HSE06 (relaxed in HSE06) predicts that a-In-Ga-Sn-O (In:Ga:Sn = 4:1:1) containing an H_i defect (sample #2, 155 atoms) (remark: a learned potential made the glass; not checked against measurements; the RPA puts such levels lower in energy) has a (+1/-1) transition level below the conduction band minimum (most stable site for each charge state, hydride only for charge -1) of -1.07 eV and an E_CBM − ε(+1/-1), each charge state in its own ground-state site of -0.48 eV.

DFT (LDA) gives monoclinic (P21/c) HfO2 with Mg on 6.25% of the cation sites and compensating vacancies on 3.12% of the O sites (clamped to the polar phase's (111) plane at -2% biaxial strain, in its own lowest orientation, one quasi-random Hf30Mg2O62 cell) (remark: not checked against measurements; the monoclinic phase is strongly distorted) a pseudocubic lattice parameter, shortest axis of 4.994 Å, a second-longest pseudocubic lattice parameter of 5.070 Å and a longest pseudocubic lattice constant of 5.218 Å.

DFT (r2SCAN) gives Mg on C's site in Si2CN4 [Aea2] a number of singly occupied orbitals in the +3 charge state of 1, a number of singly occupied orbitals in the +2 charge state of 0.0, a number of singly occupied orbitals in the +1 charge state of 1, a number of singly occupied orbitals in the 0 charge state of 0.0, a number of singly occupied orbitals in the -1 charge state of 1 and a number of singly occupied orbitals in the -2 charge state of 0.0.

DFT (r2SCAN) predicts that one impact of a neutral 25 eV O atom on non-crystalline SiO₂ having 1.4 free OH groups per nm² of surface (incident along the normal, aimed at a point 0.1 Å from the highest Si atom, on a line that passes 1.28 Å from O at the top and 1.96 Å from H 0.1 Å above the top, slab at 0 K, at the moment of the greatest force on the projectile) (remark: not checked against measurements; one trajectory, not a mean; a learned potential made the glass) has a potential energy U, with U = 0 for the slab at rest and the projectile infinitely far away of 16.77 eV.

DFT (r2SCAN) gives an O atom (bonded to 3 In; 3.37 Å from the defect) at interstitial H (charge -1; as a hydroxyl; nearest metals In at 2.4 Å, In at 2.7 Å, In at 2.8 Å, Ga at 2.9 Å and In at 3.4 Å) in non-crystalline In–Ga–Zn oxide with [In]:[Ga]:[Zn] = 10:1:1 (remark: not checked against measurements; a learned potential made the glass; the structure isn't a minimum in HSE06; it may ionize in a larger cell; metals trap two of the electrons, and in HSE06 such forms are almost never as stable as charge +1; includes a lasting rearrangement of the glass; without the cell's charged background, about 0.2 eV higher per unit of positive charge; with the core hole its sign may differ) an O 1s XPS binding energy shift (initial-state approximation) referenced to the mean of all O sites in the defect-free film of 0.09 eV and a ΔE_B(O 1s, initial state) with respect to the same site in the defect-free cell of 0.10 eV.

DFT (r2SCAN) gives an O atom (bonded to 1 In, 1 Ga and 1 Zn; 3.40 Å from the defect) at an O vacancy (charge 0; the missing O was bonded to 1 In and 2 Ga; nearest metals Ga at 1.4 Å, Ga at 1.5 Å, In at 3.3 Å, In at 3.4 Å and Ga at 3.5 Å) in non-crystalline In–Ga–Zn oxide with [In]:[Ga]:[Zn] = 1:2:1 (remark: not checked against measurements; a learned potential made the glass; includes a lasting rearrangement of the glass; with the core hole its sign may differ) an O 1s XPS binding energy shift (initial-state approximation) referenced to the mean of all O sites in the defect-free film of -0.24 eV and a ΔE_B(O 1s, initial state) with respect to the same site in the defect-free cell of 0.28 eV.

PBE0-D3(BJ)/SMD//B3LYP-D4 gives the breaking of the W-O bond in a cluster model of WO₃, WO₂(OH)-OWO₂OH, on reaction with H₃PO₄ in the aqueous phase (with 4 extra explicit water molecules and 1 M etchant, route where the new group first attaches to the metal) (remark: this method missed its lab check; the vibrations don't confirm a saddle; includes the metal's uptake of water; the metal may hold too few waters; forms with a further bridge, which can be much lower, were left out) a Gibbs energy of activation Δ‡G for TS1 measured from the isolated reactants (formation of the W-O bond, 25 °C) of -4.3 kJ/mol.

transition-state theory on rev-vdW-DF2 with r²SCAN+rVV10's prefactor predicts that one Ag atom adsorbed on Si(111) with each topmost Si atom capped by a single Cl (remark: the same calculation in r2SCAN+rVV10 missed its lab check on barriers) has an adatom hop rate per path along the easy diffusion direction at 25 °C of 2.1e+10 s⁻¹ and an adatom hop rate per path along the easy diffusion direction at 100 °C of 5e+10 s⁻¹.